Computed values

When Mo3Si5C8 (P3m1) (+2% isotropic strain within the (10-10) plane) is calculated with optB86b-vdW, the electronic DOS in a window of about ±0.4 eV centered on the Fermi energy is 0.407 states/eV per atom.